Crystal, Space group, Case, Method, Remark, Result
magnesium oxide, #225, "substitutional Pt impurity at the Mg site, charge +2, no free-carrier scattering", HSE06 (partly with r2SCAN force constants) + T-matrix and Boltzmann transport, the same calculation in r2SCAN missed its lab check on dopants that give free carriers; the defect's scattering is probably a little low, lattice thermal conductivity at 300 K for a defect concentration of 1 × 10¹⁷ cm⁻³ 54.8 W/(m K); κ_L at 300 K with 1 × 10¹⁸ defects/cm³ 54.4 W/(m K); lattice thermal conductivity at 300 K for a defect concentration of 1 × 10¹⁹ cm⁻³ 51.2 W/(m K); κ_latt(300 K) at a defect concentration of 1×10²⁰ cm⁻³ 36.1 W/(m K); κ_L at 300 K with 1 × 10²¹ defects/cm³ 13.2 W/(m K)
4H-silicon carbide, -, "substitutional Sc impurity at the C site, 4H polytype, hexagonal (h) C site, charge +1, Sc relaxed off the site, like an interstitial beside a vacancy, no free-carrier scattering, averaged over directions", r2SCAN + T-matrix and Boltzmann transport, "this method missed its lab check on dopants that give free carriers; the defect's scattering is probably a little low; rough, as it's largely extrapolated to long waves", κ_L at 300 K with 1 × 10²¹ defects/cm³ 72.9 W/(m K)
wurtzite ZnO, P63mc, "Si on Zn's site, charge +2, no free-carrier scattering, 1e20 defects/cm³", HSE06 (partly with r2SCAN force constants) + T-matrix and Boltzmann transport, the same calculation in r2SCAN missed its lab check on dopants that give free carriers; the defect's scattering is probably a little low, "κ_L (⊥ c, 300 K) 37.9 W/(m K); lattice contribution to the thermal conductivity in the c direction at 300 K 38.1 W/(m K)"
wurtzite GaN, P63mc, "As on Ga's site, neutral, averaged over directions", r2SCAN + T-matrix and Boltzmann transport, this method missed its lab check, lattice thermal conductivity at 300 K for a defect concentration of 1 × 10¹⁷ cm⁻³ 240 W/(m K); κ_L at 300 K with 1 × 10¹⁸ defects/cm³ 236 W/(m K); lattice thermal conductivity at 300 K for a defect concentration of 1 × 10¹⁹ cm⁻³ 205 W/(m K); κ_latt(300 K) at a defect concentration of 1×10²⁰ cm⁻³ 115 W/(m K); κ_L at 300 K with 1 × 10²¹ defects/cm³ 44.7 W/(m K)
zincblende gallium arsenide, #216, "substitutional B impurity at the As site, charge -2, no free-carrier scattering", r2SCAN + T-matrix and Boltzmann transport, this method missed its lab check on dopants that give free carriers; the defect's scattering is probably a little low, lattice thermal conductivity at 300 K for a defect concentration of 1 × 10¹⁷ cm⁻³ 42.5 W/(m K); κ_L at 300 K with 1 × 10¹⁸ defects/cm³ 42.3 W/(m K); lattice thermal conductivity at 300 K for a defect concentration of 1 × 10¹⁹ cm⁻³ 40.5 W/(m K); κ_latt(300 K) at a defect concentration of 1×10²⁰ cm⁻³ 31.5 W/(m K); κ_L at 300 K with 1 × 10²¹ defects/cm³ 16.1 W/(m K)
indium gallium zinc oxide, #160, "substitutional B impurity at the Ga site, ordered model, neutral, averaged over directions", PBEsol (partly with r2SCAN force constants) + T-matrix and Boltzmann transport, "the same calculation in r2SCAN missed its lab check; the real, disordered material conducts heat much less well", lattice thermal conductivity at 300 K for a defect concentration of 1 × 10¹⁷ cm⁻³ 23.2 W/(m K); κ_L at 300 K with 1 × 10¹⁸ defects/cm³ 23.2 W/(m K); lattice thermal conductivity at 300 K for a defect concentration of 1 × 10¹⁹ cm⁻³ 22.7 W/(m K); κ_latt(300 K) at a defect concentration of 1×10²⁰ cm⁻³ 19.4 W/(m K); κ_L at 300 K with 1 × 10²¹ defects/cm³ 11.6 W/(m K)
zincblende aluminum phosphide, #216, "Cu interstitial, charge +1, no free-carrier scattering, 1e20 defects/cm³", HSE06 (partly with r2SCAN force constants) + T-matrix and Boltzmann transport, the same calculation in r2SCAN missed its lab check on dopants that give free carriers; the defect's scattering is probably a little low, LTC at 300 K with a 20 nm boundary MFP 10.8 W/(m K); LTC at 300 K with a 100 nm boundary MFP 20.8 W/(m K); LTC at 300 K with a 1000 nm boundary MFP 32.3 W/(m K)
α-Al2O3, R-3c, "interstitial Zn, charge +2, no free-carrier scattering, 1e20 defects/cm³, averaged over directions", HSE06 (partly with r2SCAN force constants) + T-matrix and Boltzmann transport, the same calculation in r2SCAN missed its lab check on dopants that give free carriers; the defect's scattering is probably a little low, LTC at 300 K with a 20 nm boundary MFP 10.1 W/(m K); LTC at 300 K with a 100 nm boundary MFP 15.7 W/(m K); LTC at 300 K with a 1000 nm boundary MFP 23.0 W/(m K)
wurtzite aluminum nitride, -, "substitutional Hf impurity at the Al site, charge +1, no free-carrier scattering, averaged over directions", HSE06 (partly with r2SCAN force constants) + T-matrix and Boltzmann transport, the same calculation in r2SCAN missed its lab check on dopants that give free carriers; the defect's scattering is probably a little low, lattice thermal conductivity at 300 K for a defect concentration of 1 × 10¹⁷ cm⁻³ 337 W/(m K); κ_L at 300 K with 1 × 10¹⁸ defects/cm³ 314 W/(m K); lattice thermal conductivity at 300 K for a defect concentration of 1 × 10¹⁹ cm⁻³ 239 W/(m K); κ_latt(300 K) at a defect concentration of 1×10²⁰ cm⁻³ 113 W/(m K); κ_L at 300 K with 1 × 10²¹ defects/cm³ 29.4 W/(m K)
zinc-blende GeSi, F-43m, "C on Si's site, ordered model, neutral, 1e20 defects/cm³", HSE06 (partly with r2SCAN force constants) + T-matrix and Boltzmann transport, "the same calculation in r2SCAN missed its lab check; the real, disordered material conducts heat much less well", lattice thermal conductivity at 300 K with defect scattering from the mass difference only 126 W/(m K); phonon thermal conductivity at 300 K with defect-induced force-constant changes but no mass difference 94.4 W/(m K)
zincblende boron arsenide, -, "substitutional La impurity at the B site, neutral, La relaxed off the site, 1e20 defects/cm³", r2SCAN + T-matrix and Boltzmann transport, "this method missed its lab check; rough, as an atom is too loosely held to be harmonic; its structure depends on the supercell's size", LTC at 300 K with a 20 nm boundary MFP 15.1 W/(m K); LTC at 300 K with a 100 nm boundary MFP 30.9 W/(m K); LTC at 300 K with a 1000 nm boundary MFP 45.9 W/(m K)
cubic diamond (carbon), -, "Mn at a substitutional site, charge +1, 2 unpaired electrons, no free-carrier scattering", r2SCAN + T-matrix and Boltzmann transport, "this method missed its lab check on dopants that give free carriers; leaves out scattering by the defect's spin or reorientation; rough, as it's largely extrapolated to long waves", κ_L at 300 K with 1 × 10²¹ defects/cm³ 174 W/(m K)
diamond-cubic Ge, Fd-3m, "Ru on Ge's site, neutral, 1e20 defects/cm³", HSE06 (partly with r2SCAN force constants) + T-matrix and Boltzmann transport, "the same calculation in r2SCAN missed its lab check; from a small supercell, whose images affect the defect strongly", LTC at 300 K with a 20 nm boundary MFP 7.43 W/(m K); LTC at 300 K with a 100 nm boundary MFP 15.2 W/(m K); LTC at 300 K with a 1000 nm boundary MFP 28.0 W/(m K)
monoclinic HfO2, P21/c, "interstitial Li, charge +1, no free-carrier scattering, averaged over directions", PBEsol (partly with r2SCAN force constants) + T-matrix and Boltzmann transport, the same calculation in r2SCAN missed its lab check on dopants that give free carriers; the defect's scattering is probably a little low; the host's anharmonic force constants fit less well than usual, lattice thermal conductivity at 300 K for a defect concentration of 1 × 10¹⁷ cm⁻³ 13.1 W/(m K); κ_L at 300 K with 1 × 10¹⁸ defects/cm³ 13.1 W/(m K); lattice thermal conductivity at 300 K for a defect concentration of 1 × 10¹⁹ cm⁻³ 13.0 W/(m K); κ_latt(300 K) at a defect concentration of 1×10²⁰ cm⁻³ 12.0 W/(m K); κ_L at 300 K with 1 × 10²¹ defects/cm³ 8.29 W/(m K)
diamond cubic Si, Fd-3m, "In on Si's site, charge -1, no free-carrier scattering, 1e20 defects/cm³", PBEsol (partly with r2SCAN force constants) + T-matrix and Boltzmann transport, the same calculation in r2SCAN missed its lab check on dopants that give free carriers, LTC at 300 K with a 20 nm boundary MFP 11.7 W/(m K); LTC at 300 K with a 100 nm boundary MFP 21.9 W/(m K); LTC at 300 K with a 1000 nm boundary MFP 33.4 W/(m K)
corundum-type gallium oxide, -, "substitutional As impurity at the O site, charge -1, no free-carrier scattering, 1e20 defects/cm³, averaged over directions", r2SCAN + T-matrix and Boltzmann transport, this method missed its lab check on dopants that give free carriers; the defect's scattering is probably a little low, LTC at 300 K with a 20 nm boundary MFP 4.84 W/(m K); LTC at 300 K with a 100 nm boundary MFP 6.71 W/(m K); LTC at 300 K with a 1000 nm boundary MFP 9.32 W/(m K)